Computed values

Compound & Symmetry & Functional & Result \\
\hline
AgPtGaO4 & Imma, no. 74 & r2SCAN meta-GGA & electron m* (∥ c) 0.47 m₀; effective mass of electrons along the crystallographic a axis 0.50 m₀; b-axis electron effective mass 0.80 m₀ \\
BaHfSeS2 & P4/mmm, no. 123 & r2SCAN+rVV10 & ab-plane effective electron mass 0.31 m₀; electron m* (∥ c) 0.19 m₀ \\
LaB2O4Br & P-1 & r2SCAN meta-GGA & effective mass mn* for electrons 3° away from the c axis 39 m₀ \\
C19H18N2O & Cc, no. 9 & r2SCAN+rVV10 & electron m* (∥ c) 6.4 m₀ \\
BaGa2Se4 & Cccm & r2SCAN+rVV10 & effective mass of electrons along the crystallographic a axis 0.35 m₀; electron m* (∥ c) 0.38 m₀; b-axis electron effective mass 0.41 m₀ \\
Al2S3 & C2/m, no. 12 & r2SCAN meta-GGA & electron mass in a direction 3° away from the perpendicular to the b–c plane 0.35 m₀; effective mass mn* for electrons 3° away from the c axis 0.93 m₀; b-axis electron effective mass 1.1 m₀ \\
Li2PmCoH8 & P-3m1, no. 164 & r2SCAN meta-GGA & ab-plane effective electron mass 0.83 m₀; electron m* (∥ c) 0.47 m₀ \\
C4H16Cl4CuN6 & C2/c, no. 15 & r2SCAN+rVV10 & effective mass of electrons along the crystallographic a axis 38 m₀ \\
Tl2HgUBr8 & P2/m & r2SCAN+U & electron effective mass at 17° from the a axis 27 m₀ \\
BaSrAs2 & P-62m, no. 189 & r2SCAN+rVV10 & ab-plane effective electron mass 0.91 m₀; electron m* (∥ c) 0.086 m₀ \\
EuPtSbO6 & P-31c, no. 163 & r2SCAN meta-GGA & ab-plane effective electron mass 13 m₀; electron m* (∥ c) 5.2 m₀ \\
KLiMgBr4 & P21/m, no. 11 & r2SCAN+rVV10 & effective electron mass m*e (∥ [101]) 0.36 m₀; b-axis electron effective mass 0.37 m₀; effective mass mn* for electrons 16° away from [10−1] 0.38 m₀ \\
C16H18FN & C2, no. 5 & r2SCAN+rVV10 & b-axis electron effective mass 5.0 m₀ \\
BaAg2SiTe2Se2 & C2, no. 5 & r2SCAN+rVV10 & b-axis electron effective mass 0.36 m₀; effective mass of electrons at an angle of 10° to the normal of the ab plane 0.44 m₀; electron effective mass at 10° from the a axis 0.54 m₀ \\
K2BiMoO4(PO4) & Ibca, no. 73 & r2SCAN meta-GGA & effective mass of electrons along the crystallographic a axis 1.9 m₀; b-axis electron effective mass 5.3 m₀; electron m* (∥ c) 9.4 m₀ \\
CsNiInCl6 & P312, no. 149 & r2SCAN+U+rVV10 & ab-plane effective electron mass 29 m₀; electron m* (∥ c) 50 m₀ \\
BaTiTeO6 & P-31c, no. 163 & r2SCAN meta-GGA & ab-plane effective electron mass 0.80 m₀ \\
K2TlI3 & Immm, no. 71 & r2SCAN+rVV10 & b-axis electron effective mass 0.20 m₀; effective mass of electrons along the crystallographic a axis 1.4 m₀; electron m* (∥ c) 2.1 m₀ \\
Rb2FeCrF6 & I4/mmm, no. 139 & r2SCAN+U & ab-plane effective electron mass 2.4 m₀; electron m* (∥ c) 43 m₀ \\
C4H16N10O6S & P-1, no. 2 & r2SCAN+rVV10 & effective mass mn* for electrons 18° away from [110] 2.6 m₀; effective mass mn* for electrons 20° away from [1−10] 6.0 m₀ \\
α-La2S3 & - & r2SCAN+rVV10 & electron m* (∥ c) 0.48 m₀; effective mass of electrons along the crystallographic a axis 0.51 m₀; b-axis electron effective mass 0.52 m₀ \\
Pd(NH3)4Cl2·4NH3 & P21/c, no. 14 & r2SCAN+rVV10 & effective mass of electrons at an angle of 7° to the normal of the ab plane 3.5 m₀; electron effective mass at 7° from the a axis 21 m₀; b-axis electron effective mass 48 m₀ \\
LaPd2F11 & I4/mcm, no. 140 & r2SCAN meta-GGA & ab-plane effective electron mass 2.2 m₀; electron m* (∥ c) 1.8 m₀ \\
RbMnPaN3 & P21/m, no. 11 & r2SCAN meta-GGA & b-axis electron effective mass 1.3 m₀; electron m* (∥ c) 3.2 m₀ \\